{"compound": "clean Mo(110)", "system": "surface Mo atom (bonded to 10 Mo, and to N and Al of the adsorbate; 0.1 Å above the adsorbate-free surface's top heavy atom; one of 3 alike) beside intact adsorbed Al(NMe2)3, adsorbed at an areal density of 0.89/nm²", "method": "PBEsol ΔSCF on r2SCAN+rVV10 geometries", "remark": "its lab check passed, but had no case like this", "Mo 3d5/2 binding energy (referenced to the Fermi level, calibrated to one measured line) [eV]": 227.80, "Mo 3d5/2 binding energy shift relative to the substrate peak [eV]": -0.10}